When AlZn2PN4 (space group #31) is calculated with a calculation of effective masses (r²SCAN on HSE06's structure, without spin-orbit coupling), the holes' distance to the next band at their edge is 0.24 eV. We ran r²SCAN on ZrInSe3 (space group #148) and found that its holes' distance to the next band at their edge is 0.64 eV, its holes' least distance to the next band, among the states near their edge is 0.37 eV and its distance from the holes' edge to the other spin's is 0.00 eV. When Ba3GeO4 (space group #31) is calculated with a calculation of effective masses (r²SCAN on HSE06's structure, without spin-orbit coupling), the holes' distance to the next band at their edge is 0.00 eV. When AuLi2PO4 (space group #31) is calculated with a calculation of effective masses (r²SCAN on HSE06's structure, without spin-orbit coupling), the holes' distance to the next band at their edge is 0.03 eV. When rutile-type calcium bromide is calculated with a calculation of effective masses (r²SCAN on HSE06's structure, without spin-orbit coupling), the holes' distance to the next band at their edge is 0.28 eV. When gallium selenate (space group #148) is calculated with a calculation of effective masses (r²SCAN on HSE06's structure, without spin-orbit coupling), the holes' distance to the next band at their edge is 0.04 eV. We ran a calculation of effective masses (r²SCAN on HSE06's structure, without spin-orbit coupling) on CdLi2GeO4 (space group #31) and found that its holes' distance to the next band at their edge is 0.00 eV. We ran a calculation of effective masses (r²SCAN on HSE06's structure, without spin-orbit coupling) on calcium pyroarsenate (space group #74) and found that its holes' distance to the next band at their edge is 0.37 eV. When rutile hafnium oxide is calculated with a calculation of effective masses (r²SCAN on HSE06's structure, without spin-orbit coupling), the holes' distance to the next band at their edge is 0.40 eV. We ran a calculation of effective masses (r²SCAN on HSE06's structure, without spin-orbit coupling) on Na2SeO4 (space group Cmcm) and found that its holes' distance to the next band at their edge is 0.34 eV. When Si8BC8P (space group P3m1) is calculated with r²SCAN+rVV10, the holes' distance to the next band at their edge is 0.00 eV, the holes' least distance to the next band, among the states near their edge is 0.00 eV and the distance from the holes' edge to the other spin's is 0.00 eV. When Mg3Se2O8F2 (space group #14) is calculated with a calculation of effective masses (r²SCAN on HSE06's structure, without spin-orbit coupling), the holes' distance to the next band at their edge is 0.08 eV. When Zn3Cs2Se4 (space group #72) is calculated with a calculation of effective masses (r²SCAN on HSE06's structure, without spin-orbit coupling), the holes' distance to the next band at their edge is 0.02 eV. We ran r²SCAN on Ga2Zn4As3I5 (space group #25) and found that its holes' distance to the next band at their edge is 0.89 eV, its holes' least distance to the next band, among the states near their edge is 0.80 eV and its distance from the holes' edge to the other spin's is 0.00 eV.